r2SCAN+rVV10 with HSE06 band edges run on Fm-3m CdO(100)/Fm-3m Li2O(111) finished: ΔEv (film relative to the substrate) = 0.30 eV, ΔEc (film relative to the substrate) = -5.49 eV
r2SCAN+rVV10 run on P63/mmc NiSb(0001) on Fddd Ag2SeO4(001) finished: shortest film–substrate distance = 1.75 Å, potential step due to the interface dipole = -1.53 eV
r2SCAN+rVV10 run on P-42_1m BaS3(001) on an Ia-3 Sc2O3(100) substrate finished: interfacial work of separation = 0.87 J/m^2, shortest film–substrate distance = 1.74 Å, potential step due to the interface dipole = 0.37 eV
r2SCAN+rVV10 run on RuAl(110)/OsO2(101) stack finished: film–substrate separation = 1.46 Å
r2SCAN+rVV10 run on P6_3/mmc YSF(0001) on a R-3m Bi2Se3(0001) substrate finished: interfacial work of separation = 0.35 J/m^2, shortest film–substrate distance = 3.09 Å, potential step due to the interface dipole = 0.63 eV
r2SCAN+rVV10 run on Pbam Ti9Se2(010) on a P6_3/mmc LiNbO2(0001) substrate (remark: this method failed a lab check: work of separation) finished: interfacial work of separation = 0.71 J/m^2
r2SCAN+rVV10 run on R-3c Zr3O(11-23) on Fm-3m TaC(100) finished: interfacial work of separation = 3.72 J/m^2, shortest film–substrate distance = 2.24 Å, work function difference (film minus the substrate) = 0.18 eV
r2SCAN+rVV10 with HSE06 band edges run on C2/c Bi2Ti4O11(100)/Fd-3m MgIn2S4(100) finished: ΔEv (film relative to the substrate) = -0.74 eV, ΔEc (film relative to the substrate) = 0.09 eV
a dielectric-dependent hybrid+SOC run on PbHfO3/BaSnO3 on PbHfO3(001) (remark: this method failed a lab check: barrier for electrons) finished: ΔEc (second layer relative to the first layer) = -1.518 eV
r2SCAN+rVV10 run on R-3m Ge4As2Te7(0001) on a P6_3/m Ca5P3O12F(11-20) substrate finished: interfacial work of separation = 0.31 J/m^2, shortest film–substrate distance = 2.69 Å, potential step due to the interface dipole = 0.23 eV
r2SCAN+rVV10 run on Cmcm TiSi2(021) on Fm-3m NiSi2(110) finished: interfacial work of separation = 2.23 J/m^2, shortest film–substrate distance = 2.17 Å, work function difference (film minus the substrate) = 0.18 eV
r²SCAN run on Ga occupying the Si site at the junction of C49 TiSi2(010) with Si(001), 1.69×10¹⁴ cm⁻² (remark: a nearly equal site gives another shift; the contact is strongly strained; an idealized interface; this method failed its lab check) finished: energy change on moving the impurity from bulk silicon to the interface = -0.94 eV, E_seg (bulk C49-TiSi2 → interface) = -0.36 eV, transfer energy of the impurity from bulk Si to bulk C49-TiSi2 = -0.58 eV
r2SCAN+rVV10 run on P4/mbm YB4(110) on a P6_3mc AlN(10-10) substrate finished: shortest film–substrate distance = 1.53 Å, potential step due to the interface dipole = 0.55 eV
r2SCAN+rVV10 with HSE06 band edges run on Pb(110)/ML PdSe2 junction (remark: this method failed a lab check: a barrier's change between two contacts, against spectra) finished: n-type SBH = 0.648 eV, p-type SBH = 1.597 eV
r2SCAN with HSE06 band edges run on GaN(000-1) covered by Zr6FeAl2 (remark: this method failed its lab check) finished: n-type SBH = 0.54 eV, p-type SBH = 2.61 eV
r²SCAN run on crystalline TiAlN2 on top of Al2O3 (remark: a learned potential made the glass; this method failed its lab check) finished: effective work function (EWF) = 3.127 eV
dielectric-dependent PBE0 run on Ge0.9Sc0.1O1.42N0.35/4H-SiC (remark: a learned potential made the glass) finished: calculated band gap of the dielectric = 5.142 eV
r2SCAN+rVV10 run on Cc Cu2SiS3(010) on a P4_2/nmc ZrO2(100) substrate finished: interfacial work of separation = 1.58 J/m^2, shortest film–substrate distance = 1.66 Å, potential step due to the interface dipole = 2.51 eV
r2SCAN+rVV10 run on Ru(0001)/YOF(0001) stack (remark: this method failed a lab check: a work of adhesion's change between two substrates) finished: interfacial work of separation = 0.63 J/m^2, work of adhesion Wad (at most 2γ_metal) = 0.63 J/m^2, contact angle (CA) = 144 °
r²SCAN run on H-terminated diamond(100) covered by CaSi finished: specific interfacial energy = 0.68 J/m^2
r2SCAN with HSE06 band edges run on CoAl on 3C-SiC(001) (remark: this method failed its lab check) finished: n-type SBH = 0.30 eV, p-type SBH = 1.92 eV
r2SCAN+rVV10 with HSE06 band edges run on P2_1 HfZrO4(10-2) [ferroelectric hafnia (210)]/Cmc2_1 Bi2SiO5(100) finished: ΔEv (film relative to the substrate) = -0.23 eV
r²SCAN run on Mg-on-Ga or Mg-on-In substitutional defect at the interface of In0.5Ga0.5P on (001) GaAs, 0.78×10¹⁴ cm⁻² finished: segregation energy E_seg from the GaAs interior = -0.14 eV, segregation energy E_seg from the In0.5Ga0.5P interior = -0.08 eV
r2SCAN+rVV10 run on Fm-3m Au(111) on a P-3m1 CaMg2N2(0001) substrate (remark: this method failed a lab check: work of separation) finished: interfacial work of separation = 1.35 J/m^2